DFT results

We ran PBE on ordered Sn$_{0.5}$Si$_{0.5}$O$_2$ (space group Pmma, No. 51) and found that its electron effective mass is 0.49 electron masses.
When Ti$_2$HfSiO$_8$ (space group C2/m, No. 12) (-1% biaxial strain in the (001) plane) is calculated with PBE, the electron effective mass is 1.12 electron masses.
When BiCsF$_4$ (space group R-3m, No. 166) (at 6 GPa) is calculated with LDA, the electron effective mass is 1.26 electron masses.
When AgBiO2 (space group C2/c) is calculated with r²SCAN, the electron effective mass is 0.56 electron masses.